Computed values

crystal & symmetry & system & theory & remark & substitution energy [eV] \\
\hline
MnPtNi2N & P4/mmm & Fe substituting for Mn, 1 in 8 & SevenNet-0 (machine-learned potential) & - & 0.74 \\
HfTa5C6 & C2/m & Ti substituting for Ta (site 3 of 3), 1 in 15 & hybrid DFT (HSE06) & - & -0.78 \\
Ga5AlN4P2 & R3 & B substituting for Ga (next to 4 N), 1 in 10 & hybrid DFT (HSE06) & - & 3.08 \\
Y6PdIn2 & P-62m & Lu substituting for Y (14-fold site), 1 in 18 & rev-vdW-DF2 & doubtful: it includes the strain energy of another functional's geometry & 0.02 \\
Cd7Se6Te & R3m, no. 160 & bismuth-for-cadmium substitution (BiCd) (site 5 of 7), substitution level 1/21 & PET-OMat-S (machine-learned potential) & - & 1.50 \\
L10 NiFe & - & silver-for-iron substitution (AgFe), substitution level 1/16 & r2SCAN+rVV10 & doubtful: it includes the strain energy of another functional's geometry & 1.44 \\
Sr3Mg2In9 & C2/m & Ag substituting for In (8-fold site), 1 in 18 & rev-vdW-DF2 & doubtful: it includes the strain energy of another functional's geometry & -0.10 \\
Pb7SnSe3Te5 & P1, no. 1 & antimony-for-lead substitution (SbPb) (site 2 of 7), substitution level 1/14 & hybrid DFT (HSE06) & doubtful: it includes the strain energy of another functional's geometry & 1.59 \\